Compound; Space group; System; Theory; Computed bandgap energy [eV]
InGaPSb; R3m, #160; [0001]–[1-100] shear strain: +4.5%; PBE; 0.0